When the SrZnV2O7 (10-2) surface (P21/c, monoclinic) (top layer O, then O and O, from the bulk band edges) is calculated with r²SCAN, the valence band maximum below the vacuum level is 7.72 eV. We ran r²SCAN+rVV10 on the (101) surface of AgSb2F12 (P-1) (ending in 2 F over F, from the bulk band edges) and found that its valence band maximum below the vacuum level is 9.88 eV. When the Zr2Ni2InSb (001) surface (I-42d, tetragonal) (top layer Zr2InSb, then 2 Ni, from the bulk band edges) is calculated with r²SCAN, the valence band maximum below the vacuum level is 4.41 eV. When the defect chalcopyrite zinc gallium telluride (001) surface (I-4, tetragonal) (top layer half a layer of Ga, then 2 Te, from the bulk band edges) is calculated with HSE, the valence band maximum below the vacuum level is 5.28 eV.